CoCuZnGa (space group P4mm)
functional: r²SCAN
mean Bader charge (Co): -0.24 e
mean Bader charge (Cu): -0.17 e
mean Bader charge (Zn): 0.18 e
mean Bader charge (Ga): 0.23 e

Rb2UCl4F2 (space group C2/m)
functional: r2SCAN+U
site moments (U): 1.59 μB
site moments (F): -0.03 μB

Mg6PdPt (space group R-3m)
functional: r²SCAN
interband ε2 (0.5 eV): 53
interband ε2 (0.75 eV): 33
interband ε2 (1 eV): 13
interband ε2 (1.25 eV): 6.1
interband ε2 (1.5 eV): 4.1
interband ε2 (2 eV): 8.3

GdCu2InO4 (space group P-3m1)
functional: r2SCAN shifted to the HSE06 gap
calculated onset above band gap: 0.73 eV
onset of direct absorption at 10 per μm: 4.22 eV
direct absorption at 589 nm: 0.0080 per μm
efficiency of an ideal solar cell 0.5 μm thick by direct absorption: 9.8 %

LaVSe4 (space group P-1)
functional: r2SCAN+rVV10
band centre from the valence band top (filled shells, Se 4p): -2.02 eV

Y3Mg3IrPtCu (space group P-6)
functional: r²SCAN
interband ε2 (3 eV): 10
interband ε2 (5 eV): 4.7

SrLuCuS3 (space group Cmcm)
functional: r²SCAN
field gradient Vzz (Sr): 2.10 ×10²¹ V/m²
field gradient's asymmetry (Sr): 0.51
quadrupole coupling size (Sr): 15.5 MHz
highest NQR line (Sr): 2.53 MHz
field gradient Vzz (Lu): -2.72 ×10²¹ V/m²
field gradient's asymmetry (Lu): 0.61

SrTeO4 (space group C2/c)
functional: r²SCAN
field gradient Vzz (Sr): -10.7 ×10²¹ V/m²
field gradient's asymmetry (Sr): 0.33
quadrupole coupling size (Sr): 78.6 MHz
highest NQR line (Sr): 13.0 MHz
field gradient Vzz (Te): -9.54 ×10²¹ V/m²
field gradient's asymmetry (Te): 0.58